Computed values

amorphous InGaZnO₄, Zn atom (bonded to 5 O; 3.90 Å from the defect) at interstitial H (charge -1; as H on metal; nearest metals In at 1.8 Å, Zn at 2.0 Å, Ga at 2.9 Å, Ga at 3.0 Å and Ga at 3.2 Å) by r²SCAN (remark: not checked against measurements; a learned potential made the glass; usually not the lowest form at this charge; includes a lasting rearrangement of the glass; without the cell's charged background, about 0.2 eV higher per unit of positive charge; with the core hole its sign may differ) => initial-state Zn 1s binding energy relative to the average for zinc in the defect-free film -0.70 eV, defect-induced initial-state shift in the Zn 1s binding energy of the same atom -0.09 eV